DFT results

| crystal | symmetry | method | nearest-neighbour Zr–Ir distance [Å] | nearest-neighbour Ir–In distance [Å] |
|---|---|---|---|---|
| ZrIrIn | Pnma | r2SCAN | 2.62 | 2.69 |